Calculated properties

r²SCAN run on Σ83 (119)[1-10] symmetric tilt grain boundary in diamond-cubic Ge (remark: a lower structure may exist; may depend on the cell's size) finished: d_min(Ge-Ge) = 2.38 Å